Computed values

We ran DLPNO-CCSD(T)/CBS//B3LYP-D4 plus ωB97M-V/SMD solvation on aqueous-phase Si–N bond breaking by HF in silicon nitride modeled by the Si(NH$_2$)$_3$-N(SiH$_3$)$_2$ cluster (3 additional explicit water molecules, 1 M etchant, associative mechanism) (remark: this method missed its lab check) and found that its ΔG$_{RC}$ relative to isolated reactants (T = 25 °C) is 12.9 kJ mol⁻¹, its Gibbs free energy change at 25 °C from the separated reactants to transition state 1 (Si-F bond-forming step) is 19.2 kJ mol⁻¹, its free energy of intermediate 1 (adduct) at 25 °C with respect to the separated reactants is -33.5 kJ mol⁻¹, its relative Gibbs energy of TS2 (2 H transfers, 25 °C, separated reactants = 0) is 13.4 kJ mol⁻¹, its ΔG of the second intermediate vs. separated reactants (adduct, 25 °C) is 4.8 kJ mol⁻¹ and its free energy of the Si–O bond-forming transition state TS3 relative to the isolated reactants at 25 °C is 32.4 kJ mol⁻¹.
We ran ωB97M-V/C-PCM//B3LYP-D4 on the aqueous cleavage of the Si-C bond of Si(OH)3-CH2SiH3 (a cluster model of SiC or SiCO) by OH⁻ (4 further explicit waters, etchant at 1 mol/L, associative path) (remark: this method missed its lab check; B3LYP-D4 and ωB97M-V disagree, so the saddle may be misplaced) and found that its activation free energy at 25 °C (largest rise from the reactants or any earlier minimum) is 100.9 kJ mol⁻¹ and its log10(k$_{Eyring}$/s⁻¹) per bond at 25 °C with 1 mol/L etchant is -4.9.
When the reaction CHCHCCHCH* → CHCHC* + C2H2* on Mo(110) is calculated with optB88-vdW//rev-vdW-DF2 (remark: not checked against measurements), the energy of reaction with all species adsorbed separately is -0.68 eV.
When the complex formed by interstitial O and Si substituting for Hf ($\mathrm{O_{i}}$–$\mathrm{Si_{Hf}}$) in monoclinic hafnia in P2$_1$/c (0 charge state, on the oxygen site with 4 hafnium neighbors between 2.14 and 2.25 Å) is calculated with DFT-r2SCAN, the net Bader charge of one hafnium atom located 3.2 Å from the centre of the defect is 2.65 e, the average net Bader charge of 2 oxygen atoms at a distance of 3.7 Å from the defect centre is -1.33 e, the average net Bader charge of 2 hafnium atoms at a distance of 3.7 Å from the defect centre is 2.64 e and the average net Bader charge of 2 hafnium atoms at a distance of 3.8 Å from the defect centre is 2.66 e.